First-principles data

* gas-phase reaction HfI3 → HfI2 + I: a collision-limit estimate on CCSD(T)//PBE0-D3(BJ) with Lindemann falloff (remark: not checked against measurements) log10 of an upper bound on the rate constant in s⁻¹ (300 °C, in 100 Pa of N2) -17.7
* gas-phase reaction HfCpCl3 → HfCpCl2 + Cl: a collision-limit estimate on ωB97M(2)//PBE0-D3(BJ) with Lindemann falloff (remark: not checked against measurements) log10 of an upper bound on the rate constant in s⁻¹ (300 °C, in 100 Pa of N2) -28.0